DFT results

LuRh₂ Laves phase; r²SCAN; CIELAB lightness 83; a* value 3; b* (CIELAB color) 3; CIELAB chroma C* 4
Y₄Au₂In₅ (No. 10); r²SCAN; CIELAB lightness 78; a* value 0.00; b* (CIELAB color) 3; CIELAB chroma C* 3
La₄Si₂Sb (No. 122); r²SCAN; CIELAB lightness 70; a* value 1; b* (CIELAB color) -3; CIELAB chroma C* 3
CaLaPt₁₀Sb₂ (No. 148); r²SCAN; CIELAB lightness 80; a* value 1; b* (CIELAB color) -1; CIELAB chroma C* 1
SrRh₂Sn₂ (No. 129); r²SCAN; CIELAB lightness 79; a* value 0.00; b* (CIELAB color) 7; CIELAB chroma C* 7
Hf₄RhIr₃ (No. 139); r²SCAN; CIELAB lightness 72; a* value 7; b* (CIELAB color) 11; CIELAB chroma C* 13
Ba2RhHfO6 (Fm-3m); r²SCAN; CIELAB lightness 47; a* value 6; b* (CIELAB color) -1; CIELAB chroma C* 6
ZrAg₂ (No. 139); r²SCAN; CIELAB lightness 79; a* value -1; b* (CIELAB color) 7; CIELAB chroma C* 7